Computed values

Compound  Symmetry  Method  Atomic volume [Å3/atom]
Hf3Mn4P4  Immm  DFT (r2SCAN)  14.2
Na6RaO4  P4_2/nmc  DFT (r2SCAN)  16.9